Computed values

| Crystal | Space group | Theory | Result |
|---|---|---|---|
| ScTi4N5 | I4/m | DFT-r2SCAN | elongation of the Wulff polyhedron 1; flatness of the equilibrium crystal habit 1.01; Wulff-shape surface energy Σγ_hkl A_hkl/ΣA_hkl 1.455 J/m2; formation energy at a particle size of 5 nm -1.844 eV per atom; sphericity of the Wulff shape 0.81 |
| KRuP | P4/nmm, no. 129 | r2SCAN+rVV10 | elongation of the Wulff polyhedron 1; flatness of the equilibrium crystal habit 7.9; fraction of the Wulff shape covered by the predominant {hkl} family 77 %; Wulff-shape surface energy Σγ_hkl A_hkl/ΣA_hkl 0.30 J/m2; formation energy at a particle size of 5 nm -0.518 eV per atom; sphericity of the Wulff shape 0.51 |
| Li5BaAg2 | Immm, no. 71 | r2SCAN+rVV10 | elongation of the Wulff polyhedron 1.01; flatness of the equilibrium crystal habit 1.042; Wulff-shape surface energy Σγ_hkl A_hkl/ΣA_hkl 0.57 J/m2; formation energy at a particle size of 5 nm 0.028 eV per atom; sphericity of the Wulff shape 0.95 |
| Lu3PdAl3Ge2 | P-62m, no. 189 | r2SCAN+rVV10 | elongation of the Wulff polyhedron 1.22; flatness of the equilibrium crystal habit 1; fraction of the Wulff shape covered by the predominant {hkl} family 44 %; Wulff-shape surface energy Σγ_hkl A_hkl/ΣA_hkl 1.50 J/m2; formation energy at a particle size of 5 nm -0.643 eV per atom; sphericity of the Wulff shape 0.96 |
| NiPt4Zn3 | I4/mmm, no. 139 | DFT-r2SCAN | elongation of the Wulff polyhedron 1; flatness of the equilibrium crystal habit 1.11; Wulff-shape surface energy Σγ_hkl A_hkl/ΣA_hkl 1.675 J/m2; formation energy at a particle size of 5 nm -0.316 eV per atom; sphericity of the Wulff shape 0.93 |
| ordered In0.75Ga0.25Te | I-42m, no. 121 | r2SCAN+rVV10 | elongation of the Wulff polyhedron 1.87; flatness of the equilibrium crystal habit 1; fraction of the Wulff shape covered by the predominant {hkl} family 34 %; Wulff-shape surface energy Σγ_hkl A_hkl/ΣA_hkl 0.346 J/m2; formation energy at a particle size of 5 nm -0.269 eV per atom; sphericity of the Wulff shape 0.92 |
| LiPdAg3 | C2/c, no. 15 | r2SCAN+rVV10 | elongation of the Wulff polyhedron 1.01; flatness of the equilibrium crystal habit 1; Wulff-shape surface energy Σγ_hkl A_hkl/ΣA_hkl 1.231 J/m2; formation energy at a particle size of 5 nm 0.009 eV per atom; sphericity of the Wulff shape 0.95 |
| Cu2GaSe3 | Cc, no. 9 | r2SCAN+rVV10 | elongation of the Wulff polyhedron 1.04; flatness of the equilibrium crystal habit 1.011; fraction of the Wulff shape covered by the predominant {hkl} family 27 %; Wulff-shape surface energy Σγ_hkl A_hkl/ΣA_hkl 0.64 J/m2; formation energy at a particle size of 5 nm -0.341 eV per atom |